## LaSBr (space group P21/c)
r2SCAN results
high-frequency dielectric constant ε∞ (r2SCAN): 4.83

## perovskite YGaO3 (space group Pnma)
r2SCAN results
high-frequency dielectric constant ε∞ (r2SCAN): 4.20

## beta-InSe
r2SCAN results
high-frequency dielectric constant ε∞ (r2SCAN): 7.08
experimental value: electronic permittivity 6.7 (β, in the basal plane, 298 K, Lorentz oscillator reflectance fit)

## InRhK2H6 (space group Fm-3m, No. 225)
r2SCAN results
high-frequency dielectric constant ε∞ (r2SCAN): 13.02

## ZrAg2SrF8 (space group I4/mmm, No. 139)
r2SCAN results
high-frequency dielectric constant ε∞ (r2SCAN): 2.64

## Pd2OCl2 (space group I41/amd, No. 141)
r2SCAN results
high-frequency dielectric constant ε∞ (r2SCAN): 6.43

## NiGa2Se4 (space group I4/m)
r2SCAN results
high-frequency dielectric constant ε∞ (r2SCAN): 9.13

## TiPN3 (space group Cc)
r2SCAN results
high-frequency dielectric constant ε∞ (r2SCAN): 5.69